Calculated properties

1. chlorine-covered (111) surface of silicon, reaction GeH4(g) + Cl* → GeH3* + HCl(g) (exchange with a surface group; the two bonds swap partners) at a surface Si atom, slab area 1.15 nm² per cell: r2SCAN+rVV10 (remark: not checked against measurements) binding energy of the reactant to the surface (negative if bound) -0.14 eV, energy of the separated products relative to the separated reactants 0.52 eV, ΔE (separated reactants → adsorbed products, before desorption) 0.34 eV, ΔE_des (gaseous product) 0.18 eV
2. SiO2(101) (α-cristobalite, 4.9 NH2/nm²), reaction N-H* + Hf(NEtMe)4 → N-Hf(NEtMe)3* + HNEtMe (first ligand exchange), periodic surface cell, 1.63 nm²: ωB97M-V//r2SCAN+rVV10 (remark: not checked against measurements; the surface is metastable, as it has a lower form) E_ads of the unreacted molecule (negative = bound) -1.02 eV, overall reaction energy, from separated reactants to separated products -0.79 eV, reaction energy at the most stable site found, from separated reactants to separated products -1.00 eV, reaction energy ΔE, separated reactants → adsorbed products (before desorption) -1.11 eV, energy required to desorb the gaseous product 0.32 eV
3. Ge(100)-(2×1), with one Cl on each dimer atom, etch step (*Ge)GeCl3 + H(g) → *Ge• + GeHCl3(g) (H• breaking the last Ge-Ge back bond; once the site has reacted with 2 Cl2), 1.28 nm² cell: HSE06-D3(BJ)//r2SCAN+rVV10 with a CCSD(T) cluster correction (remark: not checked against measurements; includes the strain of a crowded layer) adsorption energy E_ads prior to reaction, with negative values for exothermic adsorption -0.01 eV
4. otherwise saturated H/Si(001)-(2×1) surface, reaction SnCl2(g) → SnCl2* (addition to dangling bonds; the Sn atom bridges the two sites) at the two atoms of one dimer (bare Ge and bare Ge), slab area 2.36 nm² per cell: HSE06-D3(BJ)//r2SCAN+rVV10 with a ωB97M-V cluster correction (remark: not checked against measurements; one of the step's bonds has already formed) binding energy of the reactant to the surface (negative if bound) -1.32 eV